DFT results

According to r²SCAN, α-Bi(SeO3)Cl has a shear modulus of 17.9 GPa, a Young's modulus of 42.9 GPa, a Poisson ratio of 0.20, a density of 5.45 g/cm³, a hydrostatic bulk modulus of 20.9 GPa and a universal anisotropy index of 2.1. At the r²SCAN level, Rb2InGaF6 (R-3) shows a mean Bader basin volume (Rb) of 26.2 Å³, a mean Bader basin volume (In) of 25.3 Å³, a mean Bader basin volume (Ga) of 6.5 Å³ and a mean Bader basin volume (F) of 15.6 Å³.